DFT results

InGa3AsSb3 (P3m1) by DFT (r2SCAN) -> mass density 5.496 g/cm^3, mean nearest-neighbour distance 2.612 angstrom, cell length a 4.317 angstrom, c lattice constant 14.30 angstrom, average As-site bond length (4 nearest neighbors) 2.567 angstrom